DFT results

Calculations on CoGe2I6 in C2/m, monoclinic with rVV10 yield a Hill shear modulus of 9.61 GPa, a VRH Young's modulus of 24.86 GPa, a maximum spin magnetic moment on a single atom of 2.383 μ_B and a polycrystalline Poisson's ratio ν (Hill average) of 0.294.
With MACE-MPA-0 (machine-learned potential), we obtain for Mn8B3C in P422, tetragonal a Hill shear modulus of 159.1 GPa, a VRH Young's modulus of 388.9 GPa, a second-order elastic constant C11 of 463.3 GPa, a second-order elastic constant C12 of 112.5 GPa, a second-order elastic constant C13 of 139.8 GPa and a second-order elastic constant C33 of 391.6 GPa.
Calculations on CaSn2Se3 in P-3m1 with PET-OMAD-S (machine-learned potential) yield a Hill shear modulus of 27.04 GPa, a VRH Young's modulus of 69.48 GPa, a second-order elastic constant C11 of 86.13 GPa, a second-order elastic constant C12 of 29.19 GPa, a second-order elastic constant C13 of 44.16 GPa and a second-order elastic constant C33 of 76.56 GPa.
With PBEsol, we obtain for ordered Cd0.25Zn0.75O in P-4m2, tetragonal a Hill shear modulus of 30.79 GPa, a VRH Young's modulus of 85.79 GPa, a second-order elastic constant C11 of 192.4 GPa, a second-order elastic constant C12 of 82.10 GPa and a second-order elastic constant C13 of 124.2 GPa.
Calculations on MnFePtAl in F-43m, cubic with MACE-MPA-0 (machine-learned potential) yield a Hill shear modulus of 63.97 GPa, a VRH Young's modulus of 171.7 GPa, a second-order elastic constant C11 of 212.5 GPa, a second-order elastic constant C12 of 166.0 GPa, a second-order elastic constant C44 of 122.4 GPa and a polycrystalline Poisson's ratio ν (Hill average) of 0.342.
Calculations on PdNiAuSn in I-4m2, tetragonal with SevenNet-0 (machine-learned potential) yield a Hill shear modulus of 10.25 GPa, a VRH Young's modulus of 29.99 GPa, a second-order elastic constant C11 of 143.2 GPa, a second-order elastic constant C12 of 127.2 GPa, a second-order elastic constant C13 of 131.4 GPa and a second-order elastic constant C33 of 148.5 GPa.
With PBEsol, we obtain for PbHfSe3 in P-1, triclinic a Hill shear modulus of 14.09 GPa, a VRH Young's modulus of 36.21 GPa, a polycrystalline Poisson's ratio ν (Hill average) of 0.285, an isotropic aggregate VP of 2.473 km/s, a transverse elastic wave velocity in the polycrystal of 1.357 km/s and a θD from the mean sound velocity of 150.1 K.
With PET-OMat-S (machine-learned potential), we obtain for HgZn2Se3 in C2, monoclinic a Hill shear modulus of 21.41 GPa, a VRH Young's modulus of 54.80 GPa, a polycrystalline Poisson's ratio ν (Hill average) of 0.280, an isotropic aggregate VP of 3.239 km/s, a transverse elastic wave velocity in the polycrystal of 1.790 km/s and a θD from the mean sound velocity of 207.2 K.
With MACE-MPA-0 (machine-learned potential), we obtain for MoAl5 in P-62m, hexagonal a Hill shear modulus of 54.69 GPa, a VRH Young's modulus of 143.6 GPa, a second-order elastic constant C11 of 224.7 GPa, a second-order elastic constant C12 of 88.86 GPa, a second-order elastic constant C13 of 75.73 GPa and a second-order elastic constant C33 of 222.7 GPa.
Calculations on Li2CdSnBr6 in R3, rhombohedral with PET-MAD-S 1.6 (machine-learned potential) yield a Hill shear modulus of 9.98 GPa, a VRH Young's modulus of 26.31 GPa, a second-order elastic constant C11 of 38.04 GPa, a second-order elastic constant C12 of 18.20 GPa, a second-order elastic constant C13 of 16.80 GPa and a second-order elastic constant C33 of 37.50 GPa.
With PET-OMat-S (machine-learned potential), we obtain for ordered In0.2Ga0.8P0.2As0.8 in R3m, rhombohedral a Hill shear modulus of 35.22 GPa, a VRH Young's modulus of 87.91 GPa, a second-order elastic constant C11 of 108.8 GPa, a second-order elastic constant C12 of 34.37 GPa, a second-order elastic constant C13 of 28.71 GPa and a second-order elastic constant C33 of 122.2 GPa.
Calculations on K2LiAs in R3m, rhombohedral with PET-OMat-S (machine-learned potential) (remark: doubtful: it relaxed to a cell whose proportions differ from the given one's by over 8%) yield a Hill shear modulus of 7.61 GPa, a VRH Young's modulus of 18.00 GPa, a second-order elastic constant C11 of 34.55 GPa, a second-order elastic constant C12 of 9.58 GPa, a second-order elastic constant C13 of 2.86 GPa and a second-order elastic constant C33 of 8.04 GPa.
With PBEsol, we obtain for GaAlPBi in P3m1, trigonal a Hill shear modulus of 25.62 GPa, a VRH Young's modulus of 66.89 GPa, a second-order elastic constant C11 of 92.55 GPa, a second-order elastic constant C12 of 44.83 GPa, a second-order elastic constant C13 of 31.80 GPa and a second-order elastic constant C33 of 113.7 GPa.
Calculations on cubic antiperovskite Sr3NBi with PET-OMAD-S (machine-learned potential) yield a Hill shear modulus of 42.71 GPa, a VRH Young's modulus of 99.27 GPa, a second-order elastic constant C11 of 108.0 GPa, a second-order elastic constant C12 of 19.50 GPa, a second-order elastic constant C44 of 41.72 GPa and a polycrystalline Poisson's ratio ν (Hill average) of 0.162.
With PBEsol, we obtain for Y6Al5InO18 in Cm a Hill shear modulus of 84.20 GPa, a VRH Young's modulus of 217.2 GPa, a Γ-point frequency of the computational cell's topmost phonon branch of 803.0 cm^-1, an energy of mixing ΔE_mix (reference states: YInO3 and YAlO3, both in space group P63cm) of -1.394 meV/atom, a polycrystalline Poisson's ratio ν (Hill average) of 0.290 and an isotropic aggregate VP of 7.567 km/s.
Calculations on MoTa2W3 in Cmm2 with EAM (force field) yield a Hill shear modulus of 112.8 GPa, a VRH Young's modulus of 295.4 GPa, a polycrystalline Poisson's ratio ν (Hill average) of 0.310, an isotropic aggregate VP of 4.909 km/s, a transverse elastic wave velocity in the polycrystal of 2.577 km/s and a θD from the mean sound velocity of 337.4 K.
With MACE-MPA-0 (machine-learned potential), we obtain for LiHfPtTl in F-43m a Hill shear modulus of 58.58 GPa, a VRH Young's modulus of 155.3 GPa, a second-order elastic constant C11 of 190.1 GPa, a second-order elastic constant C12 of 128.1 GPa, a second-order elastic constant C44 of 89.56 GPa and a polycrystalline Poisson's ratio ν (Hill average) of 0.326.
With PBEsol, we obtain for MnAl5 in P-62m, hexagonal a Hill shear modulus of 64.33 GPa, a VRH Young's modulus of 163.9 GPa, a second-order elastic constant C11 of 211.3 GPa, a second-order elastic constant C12 of 96.60 GPa, a second-order elastic constant C13 of 64.33 GPa and a second-order elastic constant C33 of 215.2 GPa.
Calculations on Ba4Zn2BiAsSb2 in Pm with PET-MAD-S 1.6 (machine-learned potential) yield a Hill shear modulus of 13.46 GPa, a VRH Young's modulus of 35.42 GPa, a polycrystalline Poisson's ratio ν (Hill average) of 0.316, an isotropic aggregate VP of 2.957 km/s, a transverse elastic wave velocity in the polycrystal of 1.534 km/s and a θD from the mean sound velocity of 156.2 K.
Calculations on Ti2AgAl3 in Cmmm, orthorhombic with EAM (force field) (remark: doubtful: it relaxed to a cell whose proportions differ from the given one's by over 8%) yield a Hill shear modulus of 19.70 GPa, a VRH Young's modulus of 53.89 GPa, a polycrystalline Poisson's ratio ν (Hill average) of 0.368, an isotropic aggregate VP of 4.565 km/s, a transverse elastic wave velocity in the polycrystal of 2.087 km/s and a θD from the mean sound velocity of 270.2 K.
With PET-OMAD-S (machine-learned potential), we obtain for Zr2ZnAl in Cmmm a Hill shear modulus of 41.56 GPa, a VRH Young's modulus of 109.8 GPa, a polycrystalline Poisson's ratio ν (Hill average) of 0.321, an isotropic aggregate VP of 5.022 km/s, a transverse elastic wave velocity in the polycrystal of 2.581 km/s and a θD from the mean sound velocity of 326.6 K.
Calculations on Rb4HClBr2 in P2/m, monoclinic with SevenNet-0 (machine-learned potential) yield a Hill shear modulus of 6.25 GPa, a VRH Young's modulus of 16.02 GPa, a polycrystalline Poisson's ratio ν (Hill average) of 0.281, an isotropic aggregate VP of 2.687 km/s, a transverse elastic wave velocity in the polycrystal of 1.482 km/s and a θD from the mean sound velocity of 144.7 K.
Calculations on TaWNb4 in Cmmm with PET-OMat-S (machine-learned potential) yield a Hill shear modulus of 20.50 GPa, a VRH Young's modulus of 59.35 GPa, a polycrystalline Poisson's ratio ν (Hill average) of 0.447, an isotropic aggregate VP of 4.344 km/s, a transverse elastic wave velocity in the polycrystal of 1.340 km/s and a θD from the mean sound velocity of 173.9 K.
Calculations on Mn5Hg2S6Se in Imm2, orthorhombic with PET-OMat-S (machine-learned potential) (remark: not the ground state) yield a Hill shear modulus of 16.17 GPa, a VRH Young's modulus of 44.07 GPa, a polycrystalline Poisson's ratio ν (Hill average) of 0.363, an isotropic aggregate VP of 4.019 km/s, a transverse elastic wave velocity in the polycrystal of 1.864 km/s and a θD from the mean sound velocity of 216.3 K.
With SevenNet-0 (machine-learned potential), we obtain for Na4HClBr2 in P2/m, monoclinic a Hill shear modulus of 13.70 GPa, a VRH Young's modulus of 34.79 GPa, a polycrystalline Poisson's ratio ν (Hill average) of 0.270, an isotropic aggregate VP of 4.127 km/s, a transverse elastic wave velocity in the polycrystal of 2.318 km/s and a θD from the mean sound velocity of 268.3 K.
Calculations on Al4Sn in I4/m, tetragonal with MACE-MPA-0 (machine-learned potential) yield a Hill shear modulus of 17.06 GPa, a VRH Young's modulus of 46.89 GPa, a second-order elastic constant C11 of 84.47 GPa, a second-order elastic constant C12 of 46.55 GPa, a second-order elastic constant C13 of 54.66 GPa and a second-order elastic constant C33 of 79.77 GPa.
With PET-MAD-S 1.6 (machine-learned potential), we obtain for HfTiN in P4/nmm, tetragonal a Hill shear modulus of 105.2 GPa, a VRH Young's modulus of 259.0 GPa, a second-order elastic constant C11 of 298.8 GPa, a second-order elastic constant C12 of 125.1 GPa, a second-order elastic constant C13 of 102.7 GPa and a second-order elastic constant C33 of 210.2 GPa.
With EAM (force field), we obtain for TiMoCu in P4/nmm, tetragonal a Hill shear modulus of 66.98 GPa, a VRH Young's modulus of 173.4 GPa, a second-order elastic constant C11 of 213.3 GPa, a second-order elastic constant C12 of 112.6 GPa, a second-order elastic constant C13 of 107.9 GPa and a second-order elastic constant C33 of 185.3 GPa.
With PBEsol, we obtain for MoNi6Zn in P4/mmm, tetragonal a Hill shear modulus of 107.7 GPa, a VRH Young's modulus of 278.9 GPa, a second-order elastic constant C11 of 324.7 GPa, a second-order elastic constant C12 of 177.3 GPa, a second-order elastic constant C13 of 180.7 GPa and a second-order elastic constant C33 of 308.1 GPa.
Calculations on AgIn3As2Se2 in P-4m2, tetragonal with LDA yield a Hill shear modulus of 20.56 GPa, a VRH Young's modulus of 55.44 GPa, a second-order elastic constant C11 of 95.74 GPa, a second-order elastic constant C12 of 35.25 GPa, a second-order elastic constant C13 of 51.77 GPa and a second-order elastic constant C33 of 77.97 GPa.
With SevenNet-0 (machine-learned potential), we obtain for kesterite MgCu2SnSe4 a Hill shear modulus of 13.31 GPa, a VRH Young's modulus of 36.61 GPa, a second-order elastic constant C11 of 60.36 GPa, a second-order elastic constant C12 of 43.95 GPa, a second-order elastic constant C13 of 43.68 GPa and a second-order elastic constant C33 of 58.93 GPa.
Calculations on Al7P5Sb2 in R3m, rhombohedral with PBEsol yield a Hill shear modulus of 39.19 GPa, a VRH Young's modulus of 99.91 GPa, a second-order elastic constant C11 of 133.2 GPa, a second-order elastic constant C12 of 46.71 GPa, a second-order elastic constant C13 of 39.75 GPa and a second-order elastic constant C33 of 146.4 GPa.